Calculated properties

compound  symmetry  system  functional  remark  result
cyclo[C(CH2CH3)CH2CH2CHCH] surface species on iridium (100)  -  -  rev-vdW-DF2  this method missed its lab check  formation energy (against CH4(g) and H2(g)) 4.19 eV
cubic aluminium  Fm-3m  interstitial O paired with Ru substituting for Al, 3.37 Å pair in a 108-site cell, 2 host atoms common to both first shells, O–Al coordination number 4  RPBE on rescaled r2SCAN geometries  not checked against measurements; may not be converged with the k-mesh  binding energy (positive if they attract) 0.033 eV
rutile germanium(IV) oxide  -  Tc_{Ge} center, charge 0, spin 3/2, about D2h symmetry, nucleus: O with 2 Ge at 1.86 Å and 1 Tc at 1.98 Å, 1.98 Å from the atom with the most spin, mean of 2 alike  PBEsol on HSE06 geometries  -  isotropic ¹⁷O hyperfine coupling a 2.16 MHz; axial ¹⁷O hyperfine coupling b (A∥ = a + 2b) -2.82 MHz; quadrupole coupling eQVzz/h of ¹⁷O 6.82 MHz; net spin on the atom (in its Voronoi cell) 0.086 electrons
amorphous ternary oxide containing indium and zinc in a mole ratio of 5 to 1  -  O atom (bonded to 4 In; 3.91 Å from the defect) at interstitial H (charge +1; as a hydroxyl; nearest metals In at 2.5 Å, In at 2.6 Å, In at 2.7 Å, In at 2.8 Å and Zn at 2.9 Å)  LAK on r2SCAN geometries  such values missed their lab check; a learned potential made the glass  quadrupole coupling C_Q of ¹⁷O 2.00 MHz
amorphous ternary oxide containing indium and zinc in a mole ratio of 2 to 1  -  Zn atom (bonded to 5 O at 2.00 to 2.24 Å), defect-free, melt-quenched sample 4  r²SCAN  such values missed their lab check; a learned potential made the glass  quadrupole coupling C_Q of ⁶⁷Zn 18.1 MHz; field-gradient asymmetry η 0.53
gas-phase reaction BCl2OH + H2O → BCl(OH)2 + HCl  -  -  transition-state theory with Eckart tunneling on r2SCAN-D4//ωB97X-D3(BJ)  the same calculation in ωB97M-V missed its lab check on rates  log10 of the rate constant in cm³ molecule⁻¹ s⁻¹ (100 °C, high-pressure limit) -18.1; log10 of the rate constant in cm³ molecule⁻¹ s⁻¹ (200 °C, high-pressure limit) -17.2; log10 of the rate constant in cm³ molecule⁻¹ s⁻¹ (300 °C, high-pressure limit) -16.5; log10 of the rate constant in cm³ molecule⁻¹ s⁻¹ (400 °C, high-pressure limit) -16.0
the reaction (EtCp)* → cyclo[C(CH2CH2)CHCHCHCH]* + H* on Al/Ru-terminated RuAl(110)  -  -  harmonic transition-state theory on r2SCAN+rVV10//rev-vdW-DF2  the same calculation in rev-vdW-DF2 missed its lab check on barriers; the slab's lower magnetic state isn't used  log10 of the forward rate constant in s⁻¹ (200 °C) 8.7; log10 of the forward rate constant in s⁻¹ (300 °C) 9.4; log10 of the forward rate constant in s⁻¹ (400 °C) 9.8; log10 of the backward rate constant in s⁻¹ (300 °C, per site at unit coverages) 5.2
amorphous oxide with a metal composition of In:Ga:Zn = 3:1:1  -  O atom (neighbours Ga at 1.91 Å (which has 4 O), Zn at 2.05 Å (4 O), In at 2.27 Å (5 O), In at 2.32 Å (5 O); 2.73 Å from the defect) at an O vacancy (charge 0; the missing O was bonded to 3 In; nearest metals In at 1.7 Å, In at 1.9 Å, In at 2.0 Å, In at 3.6 Å and Zn at 3.7 Å), broadening of 1 eV, energy axis shifted so the ZnO peak matches experiment  r2SCAN with half a core hole  such values missed their lab check; a learned potential made the glass  onset of the O K-edge absorption (where the cross-section reaches 0.25 Mb) 530.86 eV; centroid of the O K-edge absorption (over 528 to 548 eV) 538.41 eV; peak energy of the O K-edge absorption (1st of 3 peaks) 534.0 eV; peak energy of the O K-edge absorption (2nd of 3 peaks) 538.3 eV; peak energy of the O K-edge absorption (3rd of 3 peaks) 547.1 eV